{"formula": "LiFe6Ge4", "sg": "R-3m, No. 166", "case": "biaxially strained by -1.5% in the (0001) plane", "xc": "PBEsol", "remark": "doubtful", "energy relative to the unstrained structure [meV/atom]": 7.136}
{"formula": "ordered Cd0.5Zn0.5O", "sg": "P-4m2, No. 115", "case": "biaxially strained by +2.4% in the (001) plane", "xc": "LDA", "energy relative to the unstrained structure [meV/atom]": 2.244, "⟨σ_∥⟩ (tension positive) [GPa]": 1.096}
{"formula": "2H-SnS2", "case": "uniaxially strained by +1% along [1-100]", "xc": "PET-MAD-S 1.6+D3(BJ) (machine-learned potential)", "energy relative to the unstrained structure [meV/atom]": 0.857, "uniaxial stress (+ tensile, − compressive) [GPa]": 1.155}
{"formula": "Ga2NAs", "sg": "P3m1, No. 156", "case": "biaxially strained by +1.2% in the (0001) plane", "xc": "PBEsol", "energy relative to the unstrained structure [meV/atom]": 2.739, "⟨σ_∥⟩ (tension positive) [GPa]": 2.199}
{"formula": "Ge3Si", "sg": "P-6m2", "case": "-2% uniaxial strain along [0001]", "xc": "r2SCAN", "energy relative to the unstrained structure [meV/atom]": 5.473, "uniaxial stress (+ tensile, − compressive) [GPa]": -3.892}
{"formula": "AlN", "case": "biaxially strained by +1.5% in the (0001) plane", "xc": "PBEsol", "energy relative to the unstrained structure [meV/atom]": 6.335, "⟨σ_∥⟩ (tension positive) [GPa]": 6.380}
{"formula": "LiSbSe2", "sg": "I4_1/amd, No. 141", "case": "biaxially strained by +0.75% in the (100) plane", "xc": "PBE", "energy relative to the unstrained structure [meV/atom]": 0.839, "⟨σ_∥⟩ (tension positive) [GPa]": 0.710}
{"formula": "MgNi3O4", "sg": "R-3m, No. 166", "case": "biaxially strained by +2.4% in the (11-20) plane", "xc": "PET-OMat-S (machine-learned potential)", "energy relative to the unstrained structure [meV/atom]": 11.36, "⟨σ_∥⟩ (tension positive) [GPa]": 8.100}
{"formula": "Ga3Al2Sb3Bi2", "sg": "R3m", "case": "+1% biaxial strain in the (0001) plane", "xc": "PBEsol", "energy relative to the unstrained structure [meV/atom]": 1.779, "⟨σ_∥⟩ (tension positive) [GPa]": 0.995}
{"formula": "PtNiGeSi", "sg": "Pmc2_1, No. 26", "case": "biaxially strained by -0.5% in the (001) plane", "xc": "PET-OMat-S (machine-learned potential)", "energy relative to the unstrained structure [meV/atom]": 0.360, "⟨σ_∥⟩ (tension positive) [GPa]": -0.820}
{"formula": "ordered Ga0.5Al0.5N", "sg": "P3m1, No. 156", "case": "biaxially strained by +3% in the (0001) plane", "xc": "PBE", "remark": "doubtful: it includes the strain energy of another functional's geometry", "energy relative to the unstrained structure [meV/atom]": 8.321}
{"formula": "ordered Ge0.375Si0.625", "sg": "Amm2, No. 38", "case": "uniaxially strained by -1.6% along [010]", "xc": "Tersoff (force field)", "energy relative to the unstrained structure [meV/atom]": 2.396, "uniaxial stress (+ tensile, − compressive) [GPa]": -2.276}
{"formula": "Ba4PbSn5O15", "sg": "P4/mmm", "case": "+2.25% shear strain between [100] and [001]", "xc": "r2SCAN", "energy relative to the unstrained structure [meV/atom]": 2.224, "shear stress σ_s [GPa]": 2.232}
{"formula": "ScAlO3", "sg": "Cm, No. 8", "case": "uniaxially strained by -1.2% along [001]", "xc": "SevenNet-l3i5 (machine-learned potential)", "energy relative to the unstrained structure [meV/atom]": 0.736, "uniaxial stress (+ tensile, − compressive) [GPa]": -1.692}
{"formula": "AcN", "sg": "P6_3mc, No. 186", "case": "biaxially strained by +1.5% in the (0001) plane", "xc": "PET-OMat-S (machine-learned potential)", "energy relative to the unstrained structure [meV/atom]": 2.590, "⟨σ_∥⟩ (tension positive) [GPa]": 1.112}
{"formula": "zinc-blende CdTe", "sg": "F-43m", "case": "+2% biaxial strain in the (111) plane", "xc": "PET-MAD-S 1.6+D3(BJ) (machine-learned potential)", "energy relative to the unstrained structure [meV/atom]": 5.399, "⟨σ_∥⟩ (tension positive) [GPa]": 1.280}
{"formula": "hexagonal BN", "case": "uniaxially strained by +2.4% along [1-100]", "xc": "GFN1-xTB (tight binding)", "energy relative to the unstrained structure [meV/atom]": 12.38, "uniaxial stress (+ tensile, − compressive) [GPa]": 17.86}
{"formula": "TaMnCoAl", "sg": "F-43m, No. 216", "case": "uniaxially strained by +1.5% along [110]", "xc": "PBE", "energy relative to the unstrained structure [meV/atom]": 2.779, "uniaxial stress (+ tensile, − compressive) [GPa]": 4.598}
{"formula": "MoTeSe", "sg": "R3m", "case": "+1% biaxial strain in the (0001) plane", "xc": "PBE+D3(BJ)", "energy relative to the unstrained structure [meV/atom]": 2.218, "⟨σ_∥⟩ (tension positive) [GPa]": 1.765}
{"formula": "Nb3WO8", "sg": "P2/m", "case": "-2% uniaxial strain along [010]", "xc": "PET-MAD-S 1.6 (machine-learned potential)", "energy relative to the unstrained structure [meV/atom]": 3.812, "uniaxial stress (+ tensile, − compressive) [GPa]": -5.460}
{"formula": "ordered Mg0.5Zn0.5O", "sg": "P3m1, No. 156", "case": "biaxially strained by +0.5% in the (0001) plane", "xc": "PBE+D3", "energy relative to the unstrained structure [meV/atom]": 0.194, "⟨σ_∥⟩ (tension positive) [GPa]": 0.951}
{"formula": "wurtzite CuI", "sg": "P6_3mc, No. 186", "case": "uniaxially strained by +2% along [0001]", "xc": "GFN1-xTB (tight binding)", "energy relative to the unstrained structure [meV/atom]": 2.495, "uniaxial stress (+ tensile, − compressive) [GPa]": 1.356}
{"formula": "MgCd4Se5", "sg": "I-4m2", "case": "+2% uniaxial strain along [110], other dimensions held", "xc": "PBEsol", "energy relative to the unstrained structure [meV/atom]": 1.815, "uniaxial stress (+ tensile, − compressive) [GPa]": 1.246}
{"formula": "SbSeI", "sg": "Pnma, No. 62", "case": "biaxially strained by -2.4% in the (100) plane", "xc": "PET-OMAD-S+D3(BJ) (machine-learned potential)", "energy relative to the unstrained structure [meV/atom]": 6.772, "⟨σ_∥⟩ (tension positive) [GPa]": -1.732}